Calculated properties

formula	symmetry	case	theory	remark	result
InAlO3	R3c	-	DFT (PBEsol)	-	orientationally averaged effective hole mass (harmonic average) 2.707 mₑ; Voigt–Reuss–Hill shear modulus 101.8 GPa; E_VRH 257.1 GPa; elastic modulus C11 375.9 GPa; elastic modulus C12 155.3 GPa; elastic modulus C13 92.35 GPa
HfSnGeSi3N8	Pm	-	GLLB-SC	doubtful	orientationally averaged effective hole mass (harmonic average) 1.592 mₑ
HfSSe	P3m1	freestanding sheet, 3 layers	DFT (PBE)	-	orientationally averaged effective hole mass (harmonic average) 0.211 mₑ
In4Ga2P3As3	Cm	-	PBEsol+D3(BJ)	doubtful: the gap is so narrow that the bands may be inverted	orientationally averaged effective hole mass (harmonic average) 0.060 mₑ
Mg6AsP3	R-3m	-	PW91	-	orientationally averaged effective hole mass (harmonic average) 0.521 mₑ
Sb2S3	C2/m	-	GLLB-SC	-	orientationally averaged effective hole mass (harmonic average) 0.592 mₑ
Li3AgBe4P4	I4mm	-	DFT (PBE)	doubtful	orientationally averaged effective hole mass (harmonic average) 0.325 mₑ
Pt3Se2S4	-	freestanding sheet	r2SCAN meta-GGA	doubtful	orientationally averaged effective hole mass (harmonic average) 0.787 mₑ
CsInTe3	P21/c	-	DFT (PBE)	-	orientationally averaged effective hole mass (harmonic average) 1.158 mₑ
Li8Se3S	Pm-3m	-	DFT (PBE)	-	orientationally averaged effective hole mass (harmonic average) 0.615 mₑ; Voigt–Reuss–Hill shear modulus 27.89 GPa; E_VRH 66.27 GPa; maximum phonon frequency at Γ (simulation cell) 470.8 1/cm; excess enthalpy over a mechanical mixture of Fm-3m Li2S and Fm-3m Li2Se 4.845 meV/atom; Poisson's ratio (Voigt–Reuss–Hill average) 0.188
MgZnCd2O4	Pm	-	DFT (PBEsol)	-	orientationally averaged effective hole mass (harmonic average) 0.375 mₑ; Voigt–Reuss–Hill shear modulus 27.10 GPa; E_VRH 75.50 GPa; maximum phonon frequency at Γ (simulation cell) 535.5 1/cm; excess enthalpy over a mechanical mixture of Pm MgZn3O4 and Pm MgCd3O4 -1.246 meV/atom; Poisson's ratio (Voigt–Reuss–Hill average) 0.393
ScAlCl6	R-3	-	PW91	-	orientationally averaged effective hole mass (harmonic average) 0.865 mₑ